- Si0.5Ge0.5(100)-(2×1) with one H on each dimer atom, then O added at 6.5 per nm², recoil ejection of SiO from the surface, kick along the outward normal to the group SiO as a whole with ligands that it shared with its neighbours, which has 2 Si-Si, 1 Si-Ge and 1 O-Si bonds to the surface and whose Si lies 3.56 Å below the highest atom, 1.22 nm² cell at 0 K, one trajectory after a recoil of 11.18 eV: r2SCAN molecular dynamics outward normal displacement Δz of SiO at 88.03 fs 3.53 Å, outward normal displacement Δz of SiO at 106.03 fs 4.03 Å, outward normal displacement Δz of SiO at 125.53 fs 4.51 Å, outward normal displacement Δz of SiO at 148.03 fs 5.01 Å, outward normal displacement Δz of SiO at 172.03 fs 5.53 Å